Simulation summary

When the band of the twist of SiH2 bonded to two Si (one mode per cell) at the reacting site before the step Cl* + H* → HCl(g) (with both atoms from the first of two neighbouring top atoms that aren't dimerised (SiH-Cl and SiH-H); each site atom also has an outer H) on Si(001)-2×1 with adsorbed H on all spectator sites (slab model with a cell area of 2.4 nm²) is calculated with PBEsol, the harmonic wavenumber is 577 cm-1.